Simulation summary

We ran DFT-PBEsol on the (110) surface of Ni₅Fe (Pmmm, no. 47) (8.0 Å film) and found that its magnetic moment is 1.0 μB/atom.
We ran DFT-HSE06 on Cd incorporated on the Ag sublattice in AgNCO (R3̄, no. 148) (8.33% Cd) and found that its theoretical widest gap near the Fermi level is 1.855 eV, its theoretical gap between filled and empty levels is 1.018 eV, its net spin moment of the cell is 1 μB and its largest spin moment on one atom is 0.205 μB.